Computed values

| Formula | Case | Functional | Remark | E_act vs. separately adsorbed reactants [eV] |
|---|---|---|---|---|
| H-transfer step N2H4(ad) + hfac(ad) → NH2NH(ad) + hfacH(ad) on the (211) facet of Rh | Hhfac: hexafluoroacetylacetone (enol), hfac: hexafluoroacetylacetonate | rev-vdW-DF2 | this method missed its lab check; a lower minimum lies just before the saddle | 0.37 |